DFT results

formula & system & functional & remark & result \\
\hline
a shorted capacitor of polar (Pca21) Hf0.5Zr0.5O2 (001) between RuAl(110) electrodes & 8 cation planes thick, ordered alloy, CsCl-type RuAl strained to fit the film, abrupt single-domain model, polarization counted from cubic fluorite, with 1/2 O added and 1/2 H added for each outermost cation at its top interface & r2SCAN+rVV10 & not checked against measurements & ΔΦ$_{Bn}$ (mean of top and bottom interfaces, up minus down polarization) 0.07 eV; energy asymmetry between the polar states, E(P$_{up}$) − E(P$_{down}$) -0.19 J/m²; voltage on the top electrode that equalizes the depths of the two ferroelectric wells, to first order 0.17 V \\
wurtzite Al$_{0.67}$Sc$_{0.33}$N(0001) capacitor with short-circuited Pt(111) electrodes & 8 cation planes thick, ordered alloy with zigzag chains of the rarer cation, fcc Pt strained to fit the film, abrupt single-domain model, with W in place of the metal of the electrode's first plane at its top interface & LDA on r2SCAN+rVV10 geometries & not checked against measurements; an electrode reconstructed & ΔΦ$_{Bn}$ (mean of top and bottom interfaces, up minus down polarization) 0.15 eV; energy asymmetry between the polar states, E(P$_{up}$) − E(P$_{down}$) 2.24 J/m² \\
a shorted capacitor of polar (Pca21) Hf0.5Zr0.5O2 (111) between Ir(111) electrodes & 6 cation planes thick, ordered alloy, fcc Ir strained to fit the film, abrupt single-domain model, polarization counted from cubic fluorite, with 1/2 O removed and 1/2 N added for each outermost cation at its top interface & r2SCAN+rVV10 & not checked against measurements & ΔΦ$_{Bn}$ (mean of top and bottom interfaces, up minus down polarization) -0.22 eV; energy asymmetry between the polar states, E(P$_{up}$) − E(P$_{down}$) 0.04 J/m²; voltage on the top electrode that equalizes the depths of the two ferroelectric wells, to first order -0.07 V \\
metal-ferroelectric-metal stack of (001)-oriented Pca2_1 Hf$_{0.5}$Zr$_{0.5}$O$_2$ and Si-terminated CoSi$_2$(001) at zero bias & 8 cation planes thick, ordered alloy, fluorite-type CoSi2 strained to fit the film, abrupt single-domain model, polarization counted from cubic fluorite, with 1/2 O removed and 1/2 F added for each outermost cation at its top interface & TASK on r2SCAN+rVV10 geometries & not checked against measurements; the electrode is strained by up to 5.1% & ΔΦ$_{Bn}$ (mean of top and bottom interfaces, up minus down polarization) 0.43 eV \\
a shorted capacitor of polar (Pca21) ZrO2 (001) between W(110) electrodes & 8 cation planes thick, bcc W strained to fit the film, abrupt single-domain model, polarization counted from cubic fluorite, with 1 O removed for each outermost cation at its top interface & PBEsol on r2SCAN+rVV10 geometries & not checked against measurements & ΔΦ$_{Bn}$ (mean of top and bottom interfaces, up minus down polarization) -0.57 eV; energy asymmetry between the polar states, E(P$_{up}$) − E(P$_{down}$) 0.37 J/m² \\
ferroelectric orthorhombic (Pca2_1) Hf$_{0.5}$Zr$_{0.5}$O$_2$(111) sandwiched between short-circuited Rh(111) electrodes & 6 cation planes thick, ordered alloy, fcc Rh strained to fit the film, abrupt single-domain model, polarization counted from cubic fluorite, with 1/2 O added and 1/2 H added for each outermost cation at its top interface & RPBE on r2SCAN+rVV10 geometries & not checked against measurements & ΔΦ$_{Bn}$ (mean of top and bottom interfaces, up minus down polarization) 0.09 eV; energy asymmetry between the polar states, E(P$_{up}$) − E(P$_{down}$) -0.09 J/m² \\
tetragonal (P4mm) PbZr$_{0.5}$Ti$_{0.5}$O$_3$(001) sandwiched between short-circuited Al(001) electrodes & 16 cation planes thick, ending in (Zr,Ti)O2 below and PbO above, ordered alloy, fcc Al strained to fit the film, abrupt single-domain model & PBEsol on r2SCAN+rVV10 geometries & not checked against measurements; an electrode reconstructed; carriers spilled into the film in r2SCAN+rVV10, so barriers and fields reflect a pinned band edge, not the interface & ΔΦ$_{Bn}$ (mean of top and bottom interfaces, up minus down polarization) -0.50 eV \\
shorted capacitor of wurtzite Al0.67Sc0.33N (0001) on Pt(111) and under Nb-ended NbN(111) & 8 cation planes thick, ordered alloy with zigzag chains of the rarer cation, fcc Pt and rock-salt NbN strained to fit the film, abrupt single-domain model & PBEsol on r2SCAN+rVV10 geometries & not checked against measurements; the top electrode is strained by up to 5.0%; a band edge is near the Fermi level in r2SCAN+rVV10, so carriers may spill into the film & ΔΦ$_{Bn}$ (mean of top and bottom interfaces, up minus down polarization) -0.78 eV \\